{"compound": "In5N2As3", "space_group": "Cm", "method": "PBEsol", "DOS within ~0.4 eV of EF [states/eV per atom]": 0.154}